First-principles data

Task: estimate the r²SCAN result for the (100) surface of tetragonal SnInAu4Sb2 (#139) (8.5 Å thick film).
Answer: vacuum work function 4.4 eV

Q: What does MGGAC give for hexagonal Hf2Se (#194)?
A: The calculated Eg is 0.0 eV.

Task: estimate the r²SCAN result for the Y_Sr defect (site 2 of 2) in orthorhombic Sr3RaS4 (#65) (16.7% Y doping).
Answer: unit cell dimension a 8.673 Å, cell parameter along the b axis 12.24 Å, lattice constant c 4.315 Å, doped-site bond distance d_avg, averaged over the 6 nearest neighbours 2.911 Å and ΔV/V (per-atom volumes) -3.894 %

Q: What does SOGGA give for tetragonal Al2AgTi (#119)?
A: The near-Fermi-level density of states (DOS, window half-width ≈ 0.4 eV) is 0.800 states/eV per atom.